Simulation summary

hybrid DFT (HSE06) gives a defect pair of substitutional tellurium and substitutional antimony in diamond cubic silicon (Fd-3m, No. 227) (charge 0, spin 1/2, about C3v symmetry, nucleus: Te with 3 Si at 2.56 to 2.57 Å and 1 Sb at 3.25 Å, part of the defect, 2.56 Å from the atom with the most spin) (remark: the cell is far too small for this state; the isotropic part lacks core polarization; in a test radical the isotropic part was over 25% off the all-electron value) a principal component of the ¹²⁵Te A tensor smallest in absolute value of -1936 MHz, an intermediate-magnitude principal value of the ¹²⁵Te hyperfine tensor of -1936 MHz and a principal hyperfine constant A of ¹²⁵Te with the greatest absolute value of -2079 MHz.